Q: What does r²SCAN give for ordered Mg0.25Cd0.75Te (I-42m)?
A: The average total dielectric constant (electronic + ionic) is 9.5, the average polar optical phonon energy ħω_po is 22 meV and the average phonon energy is 14 meV.

Task: estimate the r²SCAN result for ordered Mg0.5Cd0.5Te (Pmn21).
Answer: average total dielectric constant (electronic + ionic) 8.6, average polar optical phonon energy ħω_po 25 meV and average phonon energy 16 meV

Task: estimate the r²SCAN result for ordered Hg0.25Cd0.75S (P-43m).
Answer: average total dielectric constant (electronic + ionic) 11.6, average polar optical phonon energy ħω_po 27 meV and average phonon energy 21 meV

Task: estimate the r²SCAN result for In3GaP4 (P-43m).
Answer: average total dielectric constant (electronic + ionic) 12.6, average polar optical phonon energy ħω_po 43 meV and average phonon energy 27 meV